First-principles data

compound & space group & case & method & remark & result \\
\hline
amorphous 5:1:6 indium-gallium-zinc oxide & - & O atom (bonded to 3 In and 1 Zn; 3.71 Å from the defect) at interstitial H (charge -1; as a hydroxyl; nearest metals Zn at 2.4 Å, In at 2.4 Å, Zn at 2.4 Å, In at 2.5 Å and Zn at 2.9 Å) & HSE06 on r2SCAN geometries & such values missed their lab check; a learned potential made the glass; the structure isn't a minimum in HSE06; it may ionize in a larger cell; metals trap two of the electrons, and in HSE06 such forms are almost never as stable as charge +1; the sign means little, as η is near 1 & quadrupole coupling C_Q of ¹⁷O 2.22 MHz \\
the reaction Rh(acac)3* → Rh(acac)2* + acac* on Rh(111) precovered with 1.3 acac per nm² & - & 1.57 nm² cell, acac: acetylacetonate & harmonic transition-state theory on r2SCAN+rVV10//rev-vdW-DF2 & the same calculation in rev-vdW-DF2 missed its lab check on clean surfaces' barriers; the energy of spin polarization is rev-vdW-DF2's; DFT didn't follow the whole path; the slab's lower magnetic state isn't used; may be too fast, as any rise to the separated fragments isn't counted; further bonds break past the saddle & log10 of the forward rate constant in s⁻¹ (200 °C) -8.3; log10 of the forward rate constant in s⁻¹ (300 °C) -4.3; log10 of the forward rate constant in s⁻¹ (400 °C) -1.5 \\
gas-phase abstraction reaction of O atoms with Hf(CH3O)4 to give Hf(CH3O)3(HCHO) and OH & - & - & PBE0-D3(BJ)//ωB97X-D3(BJ) & the same calculation in ωB97M-V missed its lab check on transition metals' reaction enthalpies & reaction enthalpy at 298 K -44.8 kJ/mol \\
wurtzite aluminum nitride & - & substitutional B on the Al site complexed with a N self-interstitial, charge +3, Cs symmetry, local vibrational mode: the 2nd highest of 5 & HSE06 at r2SCAN's lattice & the structure may be metastable in r2SCAN & harmonic wavenumber 1224 cm-1 \\
HfZrO4 & Pc & Sr on Hf's site next to Ta on Hf's site, polar orthorhombic phase, Hf and Zr in alternate (001) planes, charge 0, spin 1/2, about C1 symmetry, nucleus: Sr with 8 O at 2.32 to 3.05 Å, part of the defect, 2.33 Å from the atom with the most spin & HSE06 hybrid DFT & this charge is never the stable one; the isotropic part lacks core polarization & principal ⁸⁷Sr hyperfine value (smallest in size) -12.3 MHz; principal ⁸⁷Sr hyperfine value (middle in size) -12.3 MHz; principal ⁸⁷Sr hyperfine value (largest in size) -32.9 MHz \\
elementary step *CH2CCHC(CH2)OH → *CH2CCHC(CH2)O + *H on the Ni/Si-terminated (010) facet of NiSi in the cell setting with b < a < c & - & - & r2SCAN+rVV10//rev-vdW-DF2 & not checked against measurements & reaction energy (each species adsorbed separately) -0.92 eV \\
amorphous SiO2 surface with an OH density of 4.1 nm⁻² & - & reaction O-H* + O-Mn(EtCp)* → (O)2Mn* + EtCpH (later ligand exchange; following O-H* + Mn(EtCp)2 → O-Mn(EtCp)* + EtCpH; the grafted Mn is bonded to one O and one OH of the surface), surface supercell of 1.45 nm² & RPBE//r2SCAN+rVV10 & r2SCAN+rVV10 missed its lab check on barriers; one patch of a glass that a learned potential made; the reference surface isn't in its lowest form & activation barrier (from the start of the path) 0.57 eV; reverse barrier (from the adsorbed products) 0.41 eV; overall barrier (largest rise from any state to a later one, desorption included) 0.57 eV \\
amorphous 2:1:3 indium-gallium-zinc oxide & - & O atom (of a hydroxyl; neighbours Ga at 1.90 Å (which has 4 O), In at 2.61 Å (6 O); H at 0.984 Å; 0.98 Å from the defect) at interstitial H (charge +1; as a hydroxyl; nearest metals Ga at 2.4 Å, In at 2.6 Å, In at 2.7 Å, In at 2.8 Å and In at 3.1 Å), 1 eV line broadening, absolute energy scale set by the measured peak of ZnO & r2SCAN with a full core hole & such values missed their lab check; a learned potential made the glass & onset of the O K-edge absorption (where the cross-section reaches 0.25 Mb) 533.05 eV; centroid of the O K-edge absorption (over 528 to 548 eV) 539.19 eV; peak energy of the O K-edge absorption (1st of 3 peaks) 537.1 eV; peak energy of the O K-edge absorption (2nd of 3 peaks) 539.4 eV; peak energy of the O K-edge absorption (3rd of 3 peaks) 546.5 eV \\
amorphous 10:1:1 indium-gallium-zinc oxide & - & O atom (neighbours Zn at 1.88 Å (which has 3 O), In at 2.18 Å (5 O), In at 2.29 Å (6 O), In at 2.36 Å (6 O); 2.85 Å from the defect) at an O vacancy (charge +2; the missing O was bonded to 2 In and 1 Zn; nearest metals In at 2.4 Å, Zn at 2.5 Å, In at 2.6 Å, In at 3.3 Å and In at 3.6 Å) & LAK with a full core hole on r2SCAN geometries & such values missed their lab check; a learned potential made the glass; the structure isn't a minimum in HSE06; includes a lasting rearrangement of the glass & shift of the onset of the O K-edge absorption (relative to the same atom without the defect) -0.80 eV; shift of the centroid of the O K-edge absorption (relative to the same atom without the defect) -0.16 eV \\
gaseous SiMe2(iPr) & - & name: isopropyldimethylsilicon & binary-encounter-Bethe (BEB) theory on G0W0 levels//ωB97X-D3(BJ) & not checked against measurements & total electron-impact ionization cross section at 8 eV 0.0999 Å²; total electron-impact ionization cross section at 10 eV 0.470 Å²; total electron-impact ionization cross section at 12 eV 1.15 Å²; total electron-impact ionization cross section at 15 eV 3.12 Å²; total electron-impact ionization cross section at 20 eV 7.75 Å²; total electron-impact ionization cross section at 30 eV 14.1 Å² \\
(111) face of silicon capped with hydrogen atoms & - & reaction CH3(g) + H* → CH4(g) (abstraction by a radical) at a surface Si atom, surface supercell of 1.15 nm² & r2SCAN+rVV10 & - & C-H distance at the transition state (a bond that the reaction forms) 1.87 Å; Si-H distance at the transition state (a bond that the reaction breaks) 1.55 Å; lower bound on the transition state's imaginary frequency 237 cm-1 \\
P42/nmc tetragonal ZrO2, La on 6.25% of cation sites, compensating O vacancies on 1.56% of O sites & - & epitaxially strained to the (111) plane of the polar phase at -3% biaxial strain, in its own lowest-energy orientation, single Zr30La2O63 SQS & r2SCAN+rVV10 & not checked against measurements; the tetragonal cell is distorted, and is tetragonal only on average & calculated band gap (counting any defect levels) 4.33 eV \\
clean MgO(100) & - & band of the antisymmetric deformation of CH3 bonded to Si (mixed with the antisymmetric deformation of CH3 bonded to N; 3 modes per cell) at the reacting site after the step SiMe3(NMe2) → SiMe3* + NMe2*, simulation cell of 1.4 nm² & HSE06-D3(BJ) & not checked against measurements; the product may have lower forms & infrared intensity (per cell, field normal to the surface) 3.1 km/mol \\
the reaction Ni(NO)* → Ni* + NO* on Al-terminated Ni2Al3(10-11) & - & - & optB88-vdW//rev-vdW-DF2 & the same calculation in rev-vdW-DF2 missed its lab check; a ligand is bound by another atom than usual & activation barrier from the adsorbed reactant 0.22 eV \\
Al on Ti's site in a stack of amorphous ZrO2 between TiN(001) electrodes with 5.2 more O per nm² & - & electrode surface layer at interface 1, local coordination 5×N + 1×O, areal concentration 8.6×10¹³ cm⁻² & LAK & one site in one model; not checked against measurements & formation energy at the electrode's Fermi level (against fcc Al and hcp Ti) 1.56 eV \\
4H-SiC & P63mc & C on Si's site next to interstitial F, on the hexagonal site of Si, net spin 0 μB at charge +1 and 1 μB at charge 0 & DD-r2SCAN & one charge is never the lowest (negative U); such values missed their lab check & relaxation energy (charge +1, from the geometry of charge 0) 0.60 eV; Huang Rhys factor (charge +1, from the geometry of charge 0) 11; effective phonon energy (charge +1, along the +1/0 configuration coordinate) 51 meV; relaxation energy (charge 0, from the geometry of charge +1) 0.68 eV; Huang Rhys factor (charge 0, from the geometry of charge +1) 9.9; effective phonon energy (charge 0, along the +1/0 configuration coordinate) 64 meV \\
monoclinic HfO2 & P21/c & Lu on Hf's site next to interstitial Li, charge 0 & r2SCAN meta-GGA & such values missed their lab check & initial-state O 1s binding-energy shift from the perfect crystal (one atom 3.3 Å from the defect's centre, the 3rd highest in value of 3 sorts there) -0.22 eV; initial-state O 1s binding-energy shift from the perfect crystal (one atom 3.3 Å from the defect's centre, the 2nd highest in value of 3 sorts there) -0.08 eV; initial-state O 1s binding-energy shift from the perfect crystal (one atom 3.3 Å from the defect's centre, the highest in value of 3 sorts there) 0.18 eV; initial-state O 1s binding-energy shift from the perfect crystal (one atom 3.9 Å from the defect's centre) 0.04 eV; initial-state O 1s binding-energy shift from the perfect crystal (one atom 4.8 Å from the defect's centre) 0.18 eV; initial-state O 1s binding-energy shift from the perfect crystal (one atom 5.2 Å from the defect's centre) 0.19 eV \\
O(2×1)/Mo(110) with threefold-hollow adsorption at θ_O = 0.5 & - & Ti atom (bonded to 4 N, and to 2 O of the surface) of intact adsorbed Ti(NMe2)4, θ = 0.89 nm⁻² & RPBE ΔSCF on r2SCAN+rVV10 geometries & its lab check passed, but had no case like this; its calibration, in a metal, may not carry over; at best metastable, as a reacted form is lower; less sure for a transition metal in a compound & core-level Ti 2p3/2 binding energy (from the Fermi level, calibrated to one measured line) 455.43 eV \\
Ti(cyclo[CCHCHCHCH]) adsorbed on Al-terminated γ-TiAl(110) precovered with 15.3 Al per nm² & - & 1.37 nm² cell & r2SCAN+rVV10//rev-vdW-DF2 & the same calculation in rev-vdW-DF2 missed its lab check on clean surfaces; the surface itself rearranges; the layer rearranges into a higher form than its reference, and a lower one may exist; the slab's lower magnetic state isn't used & formation energy (against Ti(s), CH4(g) and H2(g)) 4.62 eV; change in adsorption energy from the clean surface (positive if weaker) -0.64 eV \\
t-HfO2 (101) slab in vacuum (P42/nmc, 6 cation layers) & - & indexed on a 3.6 × 3.6 × 5.2 Å cell, with 2 H2O taken up on each face, doped with 1 Si for Hf per 45 Å² cell, dopants in the second cation layer at the face with the lower vacuum level before doping & one-shot HSE06 on r2SCAN+rVV10 orbitals and geometries & not checked against measurements; sensitive to the arrangement of H; the k-mesh can miss a band edge & ionisation energy (face with the higher vacuum level before doping) 7.72 eV; ionisation energy (face with the lower vacuum level before doping) 6.92 eV; electron affinity (face with the higher vacuum level before doping) 2.40 eV; electron affinity (face with the lower vacuum level before doping) 1.59 eV; calculated band gap (counting any surface states) 5.33 eV \\
divanadium nitride & P-31m & Mo diffusion by exchange with a vacancy, V-site substitutional–vacancy pair, vacancy also on the V site & PBEsol on r2SCAN geometries & the same calculation in r2SCAN missed its lab check; a lower path may be missing & activation energy of diffusion at a fixed vacancy concentration 2.51 eV \\
loss of one H atom from adsorbed CH3CCHC to the Ir(100) surface, leaving CH2CCHC* and H* & - & - & optB88-vdW//rev-vdW-DF2 & not checked against measurements & reaction energy (each species adsorbed separately) -0.03 eV \\
hydroxylated anatase TiO2(001) surface (4.7 terminal OH/nm²) & - & N atom (in C8H25N4Ti; bonded to H, 2 C and Ti; donating an H bond to O) of reacted Ti(NMe2)4 (turned into C8H25N4Ti (with H from the slab, on O)), θ = 0.78 nm⁻² & HSE06 ΔSCF on r2SCAN+rVV10 geometries & not checked against measurements; the real surface's full reconstruction is left out; other products may be lower & core-level N 1s binding-energy shift (relative to N bonded to 2 C and Ti in gaseous Ti(NMe2)4) 2.80 eV \\
wurtzite gallium(III) nitride & - & substitutional In on the Ga site complexed with a H interstitial defect, minimum-energy configuration at every charge state & DD-r2SCAN & not checked against measurements & transition level above valence band (+1/-1) 3.04 eV; pressure coefficient of the transition level's height above the valence band (+1/-1) 2 meV/GPa; pressure coefficient of the transition level's depth below the conduction band (+1/-1) 36 meV/GPa \\
theta-aluminum oxide & C2/m & substitutional N on the O site complexed with an Al vacancy, charge -1, spin 1/2, on the Al site with 4 O at a mean 1.77 Å and the O site with 3 Al at a mean 1.79 Å, about C1 symmetry, nucleus: Al with 5 O at 1.79 to 2.06 Å, part of the defect, 4.82 Å from the atom with the most spin & r2SCAN on HSE06 geometries & this charge is never the stable one; the isotropic part lacks core polarization & isotropic ²⁷Al hyperfine coupling a 0.04 MHz; axial ²⁷Al hyperfine coupling b (A∥ = a + 2b) 0.15 MHz \\
amorphous In-Ga-O with In:Ga = 2:1 & - & O atom (bonded to 4 In at 2.08 to 2.37 Å), defect-free, melt-quenched sample 4 & r2SCAN with semicore states & such values missed their lab check; a learned potential made the glass & quadrupole coupling C_Q of ¹⁷O 2.16 MHz \\
antipolar orthorhombic (Pbca) ZrO2 & - & clamped to the polar phase's (011) plane at 0% biaxial strain, in its own lowest orientation & r2SCAN meta-GGA & not checked against measurements & energy relative to the polar Pca21 film -9.3 meV per formula unit \\
entrance-channel complex of the gas-phase TaH3Br2 + BH3 → TaH4Br + BH2Br exchange reaction & - & 2S+1 = 1 & ωB97X-D3(BJ) & - & H-B Mayer bond order (additional bond between the two reactants) 0.60; total Hirshfeld charge on the first reactant's atoms 0.05 e \\
Pt(111)-(2×2) with 0.25 ML of O in fcc sites & - & C atom (in C9H9O3Ru; bonded to 3 C and Ru; one of 2 alike) of the adsorbed product of the step Ru(dmbd)(CO)3 → C9H9O3Ru* + H* (Ru(dmbd)(CO)3 dissociates at a C-H bond of one of the diene's methyls; dmbd = 2,3-dimethylbutadiene), θ = 0.94 nm⁻² & r2SCAN on r2SCAN+rVV10 geometries & the program warned about the relaxation's electronic state; the product may have lower forms & Bader charge of C (ground state) -0.12 e; Bader charge of C (with the core hole, counting its charge) -1.21 e; adsorbate's gain of Bader electrons with the core hole (which overstates the charge transfer) 0.81; range of the initial-state C 1s shifts over the like atoms (highest less lowest) 0.17 eV \\
a Si dangling bond (backed by three C) near the interface of Al2O3 on 4H-SiC(0001) & - & 0.8 Å into the 4H-SiC from interface 1, the Si face, (0001), of 4H-SiC against Al2O3, total charge 0, reaction: Si• + HCl → Si-Cl + H & HSE06 hybrid DFT & one path at one site in one model; a doubtful saddle; no saddle lies above both ends; the path dips below its end; not checked against measurements & reverse barrier 0.72 eV \\
YAl3N4 & Cm & substitutional Pt on the Y site, alloy with ordered site occupancies & DD-RSH-CAM & - & distance from the Pt atom to its nearest neighbour, N (charge +3) 1.86 Å; displacement of the Pt atom from the lattice site (charge +3) 0.09 Å; distance from the Pt atom to its nearest neighbour, N (charge +2) 1.92 Å; displacement of the Pt atom from the lattice site (charge +2) 0.06 Å; distance from the Pt atom to its nearest neighbour, N (charge +1) 1.98 Å; displacement of the Pt atom from the lattice site (charge +1) 0.09 Å \\
breaking of the Si-Ge bond in a cluster model of SiGe, Si(GeH3)3-GeH3, on reaction with NH2O⁻ in the aqueous phase & - & associative pathway, 3 additional explicit waters, etchant concentration 1 mol/L & ωB97M-V/SMD//B3LYP-D4 & this method missed its lab check; no saddle was found, so a constrained structure stands in for it & Gibbs energy of the second transition state relative to the separated reactants (Si-Ge breaks, 25 °C) 31.3 kJ/mol \\